Computed values

Q: What does r2SCAN+rVV10 give for Sr9As4S15 [R3m]?
A: The ab-plane hole mass is 5.8 m_e and the mh* (∥ c) is 2.1 m_e.

Task: estimate the r²SCAN result for CaHf2WO8 [Cmmm].
Answer: hole effective mass along a 2.1 m_e, effective hole mass parallel to b 2.9 m_e and mh* (∥ c) 3.1 m_e

Task: estimate the r²SCAN result for Cs3NaSi4 [Cmcm].
Answer: hole effective mass along a 1.4 m_e, effective hole mass parallel to b 5.9 m_e and mh* (∥ c) 7.2 m_e

Q: What does r2SCAN+rVV10 give for C14H20O5 [P21]?
A: The effective hole mass parallel to b is 17 m_e.

Task: estimate the r²SCAN result for NaPdUSe3 [Cmcm].
Answer: hole effective mass along a 1.7 m_e and mh* (∥ c) 2.6 m_e

Q: What does r²SCAN give for K6BaO4 [P63mc]?
A: The ab-plane hole mass is 8.5 m_e.

Q: What does r²SCAN give for KFeRhSe3 [P-1]?
A: The mh* (13° from c*) is 1.2 m_e, the hole mass mh at 17 degrees from [110] is 4.5 m_e and the hole mass mh at 32 degrees from [1−10] is 7.0 m_e.

Task: estimate the r²SCAN result for AgRuO4F [C2/m].
Answer: hole mass mh at 2 degrees from [101] 0.51 m_e and hole mass mh at 7 degrees from [10−1] 32 m_e

Q: What does r2SCAN+U+rVV10 give for Sn2VBr6 [P21/c]?
A: The mh* (5° from c*) is 7.3 m_e, the effective hole mass parallel to b is 8.0 m_e and the effective hole mass along a direction 5° from the a axis is 12 m_e.

Task: estimate the r2SCAN+rVV10 result for Rb2SnAs2S6 [P-3].
Answer: ab-plane hole mass 1.7 m_e and mh* (∥ c) 40 m_e

Task: estimate the r2SCAN+rVV10 result for K2SrCdBi2 [Pmc21].
Answer: mh* (∥ c) 0.30 m_e, hole effective mass along a 0.40 m_e and effective hole mass parallel to b 2.4 m_e

Task: estimate the r2SCAN+U+rVV10 result for Li2MnI5 [Cm].
Answer: effective hole mass along a direction 18° from the a axis 0.84 m_e, effective hole mass parallel to b 0.94 m_e and mh* (18° from c*) 1.9 m_e

Q: What does r²SCAN give for Ag8SF6 [R-3]?
A: The ab-plane hole mass is 1.6 m_e and the mh* (∥ c) is 1.6 m_e.

Task: estimate the r2SCAN+rVV10 result for HgOsBr6 [C2/c].
Answer: [10−1] hole mass 0.60 m_e, hole mass mh at 20 degrees from [101] 3.2 m_e and effective hole mass parallel to b 5.9 m_e

Q: What does r2SCAN+rVV10 give for C18H18O2S2 [P21/c]?
A: The effective hole mass parallel to b is 1.1 m_e.

Task: estimate the r²SCAN result for LaBi2O4Br [P4/mmm].
Answer: ab-plane hole mass 1.0 m_e and mh* (∥ c) 1.2 m_e

Task: estimate the r²SCAN result for K2Hf(PO4)2 [P-3].
Answer: ab-plane hole mass 12 m_e and mh* (∥ c) 11 m_e

Task: estimate the r²SCAN result for Ag2AlF5 [Cmcm].
Answer: mh* (∥ c) 7.0 m_e and hole effective mass along a 34 m_e

Task: estimate the r²SCAN result for Cs5AmO6 [C2/m].
Answer: effective hole mass parallel to b 10 m_e, hole effective mass at 16° from the a* axis 10 m_e and hole effective mass at 16° from the c axis 23 m_e

Task: estimate the r2SCAN+U result for Ni2PtF8 [C2/m].
Answer: effective mass of holes along c* 9.3 m_e, effective hole mass parallel to b 10 m_e and hole effective mass along a 21 m_e

Q: What does r2SCAN+U+rVV10 give for TlFe2Br6Cl2 [P-3]?
A: The ab-plane hole mass is 14 m_e and the mh* (∥ c) is 11 m_e.

Q: What does r2SCAN+U give for VSb2F8 [C2/c]?
A: The effective hole mass along a direction 4° from the a axis is 38 m_e.

Task: estimate the r²SCAN result for Li2NpPuS4 [P2/m].
Answer: effective hole mass parallel to b 0.33 m_e, mh* (2° from c*) 3.3 m_e and effective hole mass along a direction 2° from the a axis 15 m_e

Q: What does r²SCAN give for NaVOF4 [P21/c]?
A: The effective hole mass parallel to b is 5.9 m_e, the hole mass mh at 31 degrees from [101] is 9.9 m_e and the hole mass mh at 14 degrees from [10−1] is 29 m_e.

Q: What does r2SCAN+U+rVV10 give for GeVI4 [C2/m]?
A: The hole effective mass at 19° from the c axis is 1.6 m_e, the effective hole mass parallel to b is 1.8 m_e and the hole effective mass at 19° from the a* axis is 1.9 m_e.

Q: What does r²SCAN give for Er3BeCrS7 [P63]?
A: The ab-plane hole mass is 1.1 m_e and the mh* (∥ c) is 0.71 m_e.

Q: What does r2SCAN+rVV10 give for K2PbPuBr8 [P2/m]?
A: The [101] hole mass is 1.6 m_e, the effective hole mass parallel to b is 6.1 m_e and the hole mass mh at 6 degrees from [10−1] is 19 m_e.

Q: What does r2SCAN+rVV10 give for 4H-SnS2 [P63mc]?
A: The ab-plane hole mass is 3.7 m_e and the mh* (∥ c) is 0.62 m_e.

Task: estimate the r²SCAN result for CdReO4F [C2/m].
Answer: hole effective mass along a 1.4 m_e, effective hole mass parallel to b 9.0 m_e and effective mass of holes along c* 25 m_e

Q: What does r²SCAN give for Ga4SnS7 [Pmn21]?
A: The mh* (∥ c) is 1.8 m_e, the hole effective mass along a is 3.8 m_e and the effective hole mass parallel to b is 20 m_e.

Task: estimate the r2SCAN+rVV10 result for Rb2CoTiS4 [Fddd].
Answer: hole effective mass along a 1.9 m_e, effective hole mass parallel to b 8.9 m_e and mh* (∥ c) 37 m_e

Q: What does r2SCAN+U give for Ca4Fe3CrO10 [P21/c]?
A: The effective hole mass parallel to b is 2.4 m_e and the hole effective mass along a is 2.5 m_e.